First-principles data

CdTl2O2 (space group P63mc) by DD-r2SCANH with spin-orbit coupling => excess of the least direct gap over the band gap by DD-r2SCANH 0.83 eV
α-quartz-type GaAsO4 (01-12) surface (space group P3121), on: cation by DFT-r2SCAN => adsorption energy of H2O on a metal or metalloid ion -1.23 eV, adsorption energy of NH3 on a metal or metalloid ion -1.63 eV, adsorption energy of H2O on a metal or metalloid ion less that of NH3 0.40 eV
WTa2S6 (0001) surface (space group P63/mcm) by DFT-r2SCAN => surface energy 0.04 J/m2
Nb3Ta4C6 (space group R3) by DFT-r2SCAN => bulk modulus 270 GPa